bare Pt(111) surface, ordered monolayer of the sulfonic acid C4H10O3S (R-SO3H → RSO3* + ½ H2, R = butyl), 4.28 molecules/nm², 2 per cell / rev-vdW-DF2 (remark: this kind of calculation missed its lab check; such tilts were far too large; includes a rearrangement of the surface) / mean tilt of the tails from the surface normal 42 degrees
bare Mo(110) surface, ordered monolayer of the alcohol C4H10O (R-OH → RO* + ½ H2, R = butyl), 4.09 molecules/nm², 2 per cell / rev-vdW-DF2 (remark: this kind of calculation missed its lab check; such tilts were far too large) / mean tilt of the tails from the surface normal 44 degrees
bare Ta(110) surface, ordered monolayer of the carboxylic acid C7H6O2 (R-COOH → RCOO* + ½ H2, R = phenyl), 3.72 molecules/nm², 2 per cell / rev-vdW-DF2 (remark: this kind of calculation missed its lab check; such tilts were far too large; a carboxylate has bent over, and binds through its carbon too) / mean tilt of the tails from the surface normal 27.5 degrees